Simulation summary

We ran r²SCAN on Sr2Sb2O2S3 in C2/m (+2.4% biaxial strain parallel to (001)) and found that its strain energy Es is 8.176 meV per atom and its mean in-plane normal stress in the tension-positive convention is 2.352 GPa. When PdNiCu4 in P4/mmm is calculated with LDA, the electronic DOS in a window of about ±0.2 eV centered on the Fermi energy is 0.444 states/eV per atom. We ran PBEsol on HfPdNi2Ge2 in P4mm ((001) biaxial strain, ε∥ = +3%, ε⊥ = 0) and found that its 300 K lattice-scattering resistivity in the basal plane is 71.95 μΩ-cm, its phonon contribution to the c-axis resistivity at 300 K is 131.3 μΩ-cm, its λe-ph is 0.984 and its mean free path of electrons at 300 K is 1.617 nm. When CaY3 in P-6m2 is calculated with HSE06, the electronic DOS in a window of about ±0.2 eV centered on the Fermi energy is 1.132 states/eV per atom and the Fermi-surface average of vF is 1.676 10⁵ m/s.